Simulation summary

r²SCAN predicts that sulfur solute at the Σ11[1-10](113) symmetrical tilt grain boundary in face-centered cubic silver (0.70 nm² per solute atom) (remark: not checked against measurements) has a ΔE_seg,FS from substitutional bulk Ag, solute in as-cleaved position, negative if bound of -1.09 eV.